Within HSE, cubic Pd1 Ru1 Ti6 in Pm-3, no. 200 is found to have a density of states within about 0.2 eV of the Fermi level of 0.803 states/eV per atom.
Within GGA-PBEsol, TiAl3 in Fm-3m is found to have a density of states within about 0.2 eV of the Fermi level of 1.050 states/eV per atom and a mean Fermi velocity of 3.158 10⁵ m/s.
Within r²SCAN, hexagonal Al1 C1 N1 Nb1 in P-6m2, no. 187 is found to have a density of states within about 0.2 eV of the Fermi level of 0.372 states/eV per atom.
Within r²SCAN, monoclinic Hf2 Si4 Ti1 Zr1 in Pm, no. 6 (-4.5% strain along [100], no Poisson relaxation) is found to have a density of states within about 0.2 eV of the Fermi level of 0.217 states/eV per atom and a uniaxial stress, positive in tension of -16.75 GPa.
Within r²SCAN, LaY2RhPd2Al3 in Amm2 (on the lattice of LaY2RhPd2Sn3) is found to have a density of states within about 0.2 eV of the Fermi level of 0.710 states/eV per atom.
Within HSE, rock-salt HgSe in Fm-3m, no. 225 is found to have a density of states within about 0.2 eV of the Fermi level of 0.428 states/eV per atom and a mean Fermi velocity of 6.123 10⁵ m/s.
Within HSE, monoclinic P1 Se3 Te1 in P2$_1$/m, no. 11 (at 6 GPa) (remark: doubtful) is found to have a density of states within about 0.2 eV of the Fermi level of 0.293 states/eV per atom.
MgFeCl6 in R-3 was studied in optPBE-vdW (remark: doubtful: the average over energy may be far from the value at the Fermi level itself, and can even change the other way), where its density of states within about 0.2 eV of the Fermi level equals 0.726 states/eV per atom and its spin polarisation near the Fermi level equals 73.37 %.
orthorhombic Cu1 I1 Mg1 P1 in Pmm2, no. 25 was studied in WC, where its density of states within about 0.2 eV of the Fermi level equals 0.504 states/eV per atom and its mean Fermi velocity equals 3.217 10⁵ m/s.
hexagonal Cu1 Te2 Zr6 in P-62m, no. 189 was studied in HSE, where its density of states within about 0.2 eV of the Fermi level equals 0.376 states/eV per atom.
Within r²SCAN, tetragonal Cu3 Sb1 Se4 in I-42m, no. 121 (+2% strain along [001], no Poisson relaxation) is found to have a density of states within about 0.2 eV of the Fermi level of 0.276 states/eV per atom, an energy relative to the unstrained cell of 2.176 meV/atom and a uniaxial stress, positive in tension of 1.630 GPa.
Within MS0, rhombohedral Au1 Mg4 Pt1 Rh2 in R-3m, no. 166 ((0001) biaxial strain, ε = -0.5%) is found to have a density of states within about 0.2 eV of the Fermi level of 0.144 states/eV per atom.
tetragonal Au1 Ni1 P1 in P4/nmm, no. 129 was studied in GGA-PBEsol, where its density of states within about 0.2 eV of the Fermi level equals 0.670 states/eV per atom.
trigonal Al6 Co1 Cu2 Ru1 in P3m1, no. 156 was studied in WC, where its density of states within about 0.2 eV of the Fermi level equals 0.349 states/eV per atom.
Within rev-vdW-DF2, hexagonal S1 Sn1 Te1 in P-6m2, no. 187 is found to have a density of states within about 0.2 eV of the Fermi level of 0.457 states/eV per atom.
Within LDA+U, cubic Pr3 Sn1 in Pm-3m, no. 221 is found to have a density of states within about 0.2 eV of the Fermi level of 1.802 states/eV per atom, a mean Fermi velocity of 1.619 10⁵ m/s, a spin polarisation near the Fermi level of 59.81 % and a largest spin moment on one atom of 2.813 μB.
Within HISS+SOC, tetragonal Al1 Ta2 V3 in P4/mmm, no. 123 (remark: doubtful: the run may have ended in a false, metastable or unconverged electronic or spin state) is found to have a density of states within about 0.2 eV of the Fermi level of 0.598 states/eV per atom.
tetragonal Eu4 Mg1 Sr1 in P4/mmm, no. 123 (at the lattice parameters of SrCa$_4$Mg) was studied in r²SCAN (remark: doubtful: the average over energy may be far from the value at the Fermi level itself, and can even change the other way), where its density of states within about 0.2 eV of the Fermi level equals 1.398 states/eV per atom and its spin polarisation near the Fermi level equals 44.51 %.
L12 VPd$_3$ ((001) biaxial strain, ε = -1%) was studied in PBEsol+SOC, where its density of states within about 0.2 eV of the Fermi level equals 1.193 states/eV per atom, its largest spin moment on one atom equals 1.337 μB and its largest orbital moment on one atom, in size equals 0.025 μB.
Within LAK, tetragonal ordered CuGa$_{0.2}$Al$_{0.8}$ in P4/mmm, no. 123 (remark: doubtful) is found to have a density of states within about 0.2 eV of the Fermi level of 0.206 states/eV per atom.
Within GGA-PBEsol, hexagonal Au1 Bi1 Ca1 in P6$_3$mc, no. 186 ((0001) biaxial strain, ε = +3%) is found to have a density of states within about 0.2 eV of the Fermi level of 0.156 states/eV per atom, an energy relative to the unstrained cell of 19.03 meV/atom and a mean in-plane stress, positive in tension of 3.775 GPa.
tetragonal Ba2 Bi1 N6 Sc1 in P4/mmm, no. 123 ([110] axis strained uniaxially by +1.6%) was studied in AM05, where its density of states within about 0.2 eV of the Fermi level equals 1.067 states/eV per atom.
Within PBEsol+SOC, hexagonal TaB$_2$ ((10-10) biaxial strain, ε = -1.5%) is found to have a density of states within about 0.2 eV of the Fermi level of 0.320 states/eV per atom and a mean Fermi velocity of 8.715 10⁵ m/s.
Within mTASK, Nb4Al3 in I4/mmm (+3% biaxial strain in the (001) plane, other dimensions held) is found to have a density of states within about 0.2 eV of the Fermi level of 0.753 states/eV per atom.